First-principles data

amorphous InGaZnO4 (cooled at 270 K/ps), Zn atom (bonded to 4 O; 3.52 Å from the defect) at interstitial H (charge -1; as H on metal; nearest metals Zn at 1.6 Å, In at 1.9 Å, Zn at 2.9 Å, In at 3.1 Å and Ga at 3.2 Å)
functional: DFT (r2SCAN)
remark: such values missed their lab check; a learned potential made the glass; usually not the lowest form at this charge
⁶⁷Zn C_Q: 12.1 MHz
EFG asymmetry parameter η: 0.73

GaN (space group P63mc) with 1.39% Be occupancy of the Ga sites (6.1×10²⁰ Be atoms per cm³), periodic array of neutral dopants, at the undoped r2SCAN lattice, no spin-orbit coupling
functional: TASK on r²SCAN geometries
remark: the same calculation in HSE06 missed its lab check
theoretical shift in band-gap energy when the undoped host is given as many holes, balanced by a uniform negative background charge: 0.018 eV
blue shift of the absorption edge of the undoped host at the same hole concentration in jellium: 0.193 eV
optical effective mass of the undoped host with the same number of holes in a jellium background: 1.43 m_e
bare plasma energy of the undoped host with the same number of holes in jellium: 0.767 eV